DFT results

Q: What does r2SCAN+D3(BJ) give for CdB2O4 (I4/m) (at the lattice parameters of MgB2O4)?
A: The hole mass (harmonic mean over directions) is 1.383 m_e.

Q: What does r²SCAN give for BaSrZrS4 (I4mm)?
A: The hole mass (harmonic mean over directions) is 0.875 m_e.

Task: estimate the PBEsol+D3(BJ) result for NaAs3O4I2 (Amm2) (at 4 GPa).
Answer: hole mass (harmonic mean over directions) 0.514 m_e

Q: What does PBEsol give for RbLiPtF6 (P-31c) (remark: doubtful)?
A: The hole mass (harmonic mean over directions) is 7.317 m_e.

Task: estimate the LDA result for ordered MgSe0.125Te0.875 (Pmm2) (uniaxial strain ε = +1.5% along [010]).
Answer: hole mass (harmonic mean over directions) 0.383 m_e

Q: What does PBEsol give for Ba2TlPCl2 (P-6m2) (+3% biaxial strain in the (0001) plane) (remark: doubtful)?
A: The hole mass (harmonic mean over directions) is 4.551 m_e.

Task: estimate the GFN1-xTB (tight binding) result for γ-Si3N4 (uniaxial strain ∥ [110]: +1.6%, transverse dimensions constant).
Answer: hole mass (harmonic mean over directions) 0.923 m_e, energy relative to the unstrained cell 3.538 meV/atom and uniaxial stress, positive in tension 7.728 GPa

Q: What does PBEsol give for KTlO (C2/m) (uniaxial strain ε = +0.8% along [100])?
A: The hole mass (harmonic mean over directions) is 1.496 m_e.

Task: estimate the TASK result for SrPtO3 (P6322).
Answer: hole mass (harmonic mean over directions) 2.258 m_e

Q: What does r²SCAN give for BaZrN2 (P4/nmm) (uniaxial strain ε = -1.5% along [001])?
A: The hole mass (harmonic mean over directions) is 0.541 m_e, the energy relative to the unstrained cell is 1.455 meV/atom and the uniaxial stress, positive in tension is -1.615 GPa.

Q: What does vdW-DF-cx give for MgSn2Se3 (C2/c) (remark: doubtful: the gap is so narrow that the bands may be inverted)?
A: The hole mass (harmonic mean over directions) is 0.201 m_e.

Q: What does r²SCAN give for C4H10Cl2N10Zn (C2/c) (at 8 GPa) (remark: doubtful)?
A: The hole mass (harmonic mean over directions) is 6.330 m_e.

Q: What does r²SCAN give for LaSn2BiO6 (R-3)?
A: The hole mass (harmonic mean over directions) is 1.692 m_e.

Q: What does LDA give for ordered Al0.25Ga0.75N (Amm2)?
A: The hole mass (harmonic mean over directions) is 0.719 m_e.

Task: estimate the r2SCAN+rVV10 result for C16H8Se3 (P212121).
Answer: hole mass (harmonic mean over directions) 3.576 m_e

Q: What does r2SCAN+rVV10 give for Mg3Cd2S5 (R3m)?
A: The hole mass (harmonic mean over directions) is 0.840 m_e.